DFT (r2SCAN) predicts that MgCo6GaC2 in Fm-3m (remark: metallic, and in good metals electrons carry most of the heat) has a Pugh's ductility index (B/G) of 2.09, a longitudinal elastic wave velocity (v_l) of 6.73 km s⁻¹, a transverse speed of sound of 3.64 km s⁻¹, a mean sound velocity v_m of 4.06 km s⁻¹, a characteristic Debye temperature Θ of 552 K and an amorphous limit of the lattice thermal conductivity of 1.6 W m-1 K-1.

r²SCAN+U+rVV10 predicts that CoC8O4F4·4H2O in P-1 has a Pugh's ductility index (B/G) of 1.92, a longitudinal elastic wave velocity (v_l) of 4.72 km s⁻¹, a transverse speed of sound of 2.62 km s⁻¹, a mean sound velocity v_m of 2.92 km s⁻¹, a characteristic Debye temperature Θ of 413 K and an amorphous limit of the lattice thermal conductivity of 1.3 W m-1 K-1.

DFT (r2SCAN) gives Mg17Ga12 in I-43m (remark: metallic, and in good metals electrons carry most of the heat) a Pugh's ductility index (B/G) of 2.46, a longitudinal elastic wave velocity (v_l) of 4.61 km s⁻¹, a transverse speed of sound of 2.37 km s⁻¹, a mean sound velocity v_m of 2.65 km s⁻¹, a characteristic Debye temperature Θ of 295 K and an amorphous limit of the lattice thermal conductivity of 0.72 W m-1 K-1.

DFT (r2SCAN) predicts that ScGa(BO3)2 in R-3 has a Pugh's ductility index (B/G) of 1.94, a longitudinal elastic wave velocity (v_l) of 8.89 km s⁻¹, a transverse speed of sound of 4.91 km s⁻¹, a mean sound velocity v_m of 5.48 km s⁻¹, a characteristic Debye temperature Θ of 776 K and an amorphous limit of the lattice thermal conductivity of 2.4 W m-1 K-1.